Calculated properties

r2SCAN with HSE06 band edges run on CaP [P-62m], v_P, site 4h at 1/3 2/3 0.2, in the growth that favours it most (remark: further charges may be stable) finished: energy of defect formation with the Fermi level at the gap centre = 0.79 eV